Ga2Al4N3As3 (P3m1, no. 156), uniaxially strained by +1.6% along [1-100], zero transverse strain; LDA; average DOS within approximately ±0.4 eV of the Fermi level: 0.100 states/eV per atom
Cr3Rh13 (Amm2, no. 38); BLYP; average DOS within approximately ±0.4 eV of the Fermi level: 1.186 states/eV per atom; spin polarization ratio near the Fermi energy: 10.62 %; maximum spin magnetic moment on a single atom: 1.450 μB
C12H12Cl4AuN2 (P-1, no. 2); r2SCAN; average DOS within approximately ±0.4 eV of the Fermi level: 0.124 states/eV per atom
Nb5Si3 (I4/mcm, no. 140), -1.5% strain applied along the [100] axis; HSE06; average DOS within approximately ±0.4 eV of the Fermi level: 0.326 states/eV per atom; strain energy: 4.189 meV atom⁻¹; uniaxial normal stress (compression negative): -5.692 GPa
ScIn2Te4 (Imma); PBEsol; average DOS within approximately ±0.4 eV of the Fermi level: 0.402 states/eV per atom
TaPt3Se8 (C2/m, no. 12); rMS-RPBEl; average DOS within approximately ±0.4 eV of the Fermi level: 0.271 states/eV per atom
TaWSi4 (P4/nmm, no. 129); vdW-DF-cx; average DOS within approximately ±0.4 eV of the Fermi level: 0.210 states/eV per atom
Nb2WReS8 (Pmm2, no. 25); LDA; average DOS within approximately ±0.4 eV of the Fermi level: 0.474 states/eV per atom
Ti2Pt3S4Se6 (P3m1, no. 156), pressurized to 8 GPa; HSE06+D3(BJ); average DOS within approximately ±0.4 eV of the Fermi level: 0.178 states/eV per atom
Zr4In2AlGa (Cmmm), -2% biaxial strain in the (001) plane; r2SCAN (remark: doubtful: the average over energy may be far from the value at the Fermi level itself, and can even change the other way); average DOS within approximately ±0.4 eV of the Fermi level: 0.609 states/eV per atom
Mn23Si6 (Fm-3m), at 1.5 GPa; r2SCAN (remark: doubtful); average DOS within approximately ±0.4 eV of the Fermi level: 0.749 states/eV per atom; spin polarization ratio near the Fermi energy: -52.39 %; VRH shear modulus G: 51.93 GPa; E_VRH: 132.3 GPa; second-order elastic constant C11: 150.1 GPa; second-order elastic constant C12: 71.40 GPa
CrZn (Pm-3m, no. 221); LDA; average DOS within approximately ±0.4 eV of the Fermi level: 0.861 states/eV per atom; maximum spin magnetic moment on a single atom: 2.567 μB
Ta2Nb4As3Bi3 (Cm); PBEsol; average DOS within approximately ±0.4 eV of the Fermi level: 0.408 states/eV per atom
TiCr2VC2 (P6_3/mmc, no. 194), using the TiCr2AlC2 cell parameters; PBEsol (remark: doubtful); average DOS within approximately ±0.4 eV of the Fermi level: 0.858 states/eV per atom; maximum spin magnetic moment on a single atom: 0.730 μB
Ce2CoIr3B4C2 (C222, no. 21); r2SCAN (remark: doubtful: the average over energy may be far from the value at the Fermi level itself, and can even change the other way); average DOS within approximately ±0.4 eV of the Fermi level: 0.880 states/eV per atom
Ta2Ti2S6TeSe (Cm, no. 8); r2SCAN; average DOS within approximately ±0.4 eV of the Fermi level: 0.469 states/eV per atom